Simulation summary

YRh₃Ga₂ (space group P6/mmm, No. 191); r2SCAN; formation energy: -0.83 eV/atom
ThUO4 (space group R-3m); r2SCAN+U; formation energy: -3.98 eV/atom
Ta₄Mo₂Ga₃C₃ (space group C2/c, No. 15); r2SCAN; formation energy: -0.43 eV/atom
Sr₂Pt₉Al₁₆ (space group Immm, No. 71); r2SCAN; formation energy: -1.01 eV/atom
AgCrHfS4 (space group P2/m); r2SCAN; formation energy: -1.18 eV/atom
Y2CoAu (space group P4/mmm); r2SCAN; formation energy: -0.53 eV/atom
Cs₂AgSbBr₆ double perovskite (space group Fm3̄m, No. 225); r2SCAN+rVV10; formation energy: -1.24 eV/atom
C₄H₃KO₄ (space group Pbcm, No. 57); r2SCAN+rVV10; formation energy: -0.92 eV/atom